Calculated properties

With r2SCAN+rVV10, we obtain for PrPd2Sn4(100) surface (Cmcm) a surface formation energy of 1.08 J m⁻². With HSE, we obtain for SrCaSn (Pnma) a calculated band-gap energy of 0.67 eV.